Q: What does r²SCAN+rVV10 give for a freestanding ZrO₂ membrane with (010) faces and 6 cation layers, derived from the polar oIII polymorph (Pca2_1) (P ∥ c, bare 2×1 slab cell, 1 Al-for-Zr substitution(s) and 1 H interstitial(s) per 54 Å², dopants in the top cation layer) (remark: this method missed its lab check)?
A: The E_seg (referenced to the film center, negative if favorable) is -1.208 eV per Al.